Computed values

*BH$_3$ → *BH$_2$ + *H over Ru(0001) by harmonic transition-state theory on optB88-vdW//rev-vdW-DF2 (remark: the same calculation in rev-vdW-DF2 missed its lab check on barriers) => log10 of the forward rate constant in s⁻¹ (200 °C) 10.8, log10 of the forward rate constant in s⁻¹ (300 °C) 11.3, log10 of the forward rate constant in s⁻¹ (400 °C) 11.7, log10 of the backward rate constant in s⁻¹ (300 °C, per site at unit coverages) 11.6, log10 of the reaction probability per collision from the gas (300 °C) 0.0
the reaction BN(C(CH3)(NCH3))(CH3)* → Me-amd* + B* on Ni(111), Me-amd: N,N'-dimethylacetamidinate by harmonic transition-state theory on optB88-vdW//rev-vdW-DF2 (remark: the same calculation in rev-vdW-DF2 missed its lab check on barriers) => log10 of the forward rate constant in s⁻¹ (200 °C) -5.6, log10 of the forward rate constant in s⁻¹ (300 °C) -2.4, log10 of the forward rate constant in s⁻¹ (400 °C) -0.1, log10 of the backward rate constant in s⁻¹ (300 °C, per site at unit coverages) 9.1
the reaction MoO(NH)(OH)Cl* → Mo(NH)(OH)Cl* + O* on Mo/N-terminated β-Mo2N(001) by harmonic transition-state theory on RPBE//rev-vdW-DF2 (remark: the program warned about an electronic state) => log10 of the forward rate constant in s⁻¹ (200 °C) 0.1, log10 of the forward rate constant in s⁻¹ (300 °C) 2.5, log10 of the forward rate constant in s⁻¹ (400 °C) 4.2, log10 of the backward rate constant in s⁻¹ (300 °C, per site at unit coverages) 10.6
the reaction RhCp(CO)2* → Rh(CO)2* + (Cp)* on Rh(111) by harmonic transition-state theory on optB88-vdW//rev-vdW-DF2 (remark: the same calculation in rev-vdW-DF2 missed its lab check on barriers; it probably has a faster way to split; DFT didn't follow the whole path) => log10 of the forward rate constant in s⁻¹ (200 °C) 8.4, log10 of the forward rate constant in s⁻¹ (300 °C) 9.1, log10 of the forward rate constant in s⁻¹ (400 °C) 9.6, log10 of the backward rate constant in s⁻¹ (300 °C, per site at unit coverages) 3.9, log10 of the reaction probability per collision from the gas (300 °C) 0.0
reaction Mo(CH3C(CH2)(CH3)N)((CH3)3CN)Cl2* → Mo((CH3)3CN)Cl2* + CH3C(CH2)(CH3)N* on Mo(110) by harmonic transition-state theory on RPBE//rev-vdW-DF2 (remark: the barrier may be far too high, as the path may not begin at the reactant's lowest pose; further bonds break past the saddle) => log10 of the forward rate constant in s⁻¹ (200 °C) 8.2, log10 of the forward rate constant in s⁻¹ (300 °C) 9.0, log10 of the forward rate constant in s⁻¹ (400 °C) 9.6
surface reaction PF$_2$_ads → PF_ads + F_ads on CoAl(110), Al/Co termination by harmonic transition-state theory on rev-vdW-DF2 (remark: this method missed its lab check on barriers) => log10 of the forward rate constant in s⁻¹ (200 °C) 10.4, log10 of the forward rate constant in s⁻¹ (300 °C) 10.8, log10 of the forward rate constant in s⁻¹ (400 °C) 11.1, log10 of the backward rate constant in s⁻¹ (300 °C, per site at unit coverages) 10.3
the reaction NHN* → N2* + H* on Cu(111) by harmonic transition-state theory on RPBE//rev-vdW-DF2 (remark: the saddle is mainly another motion than the bond's breaking) => log10 of the forward rate constant in s⁻¹ (200 °C) 10.3, log10 of the forward rate constant in s⁻¹ (300 °C) 10.9, log10 of the forward rate constant in s⁻¹ (400 °C) 11.4, log10 of the backward rate constant in s⁻¹ (300 °C, per site at unit coverages) -8.8
*CH$_2$N → *HCN + *H over Ir(111) by harmonic transition-state theory on optB88-vdW//rev-vdW-DF2 (remark: the same calculation in rev-vdW-DF2 missed its lab check on barriers; the saddle is mainly another motion than the bond's breaking) => log10 of the forward rate constant in s⁻¹ (200 °C) 2.7, log10 of the forward rate constant in s⁻¹ (300 °C) 4.5, log10 of the forward rate constant in s⁻¹ (400 °C) 5.8, log10 of the backward rate constant in s⁻¹ (300 °C, per site at unit coverages) 5.5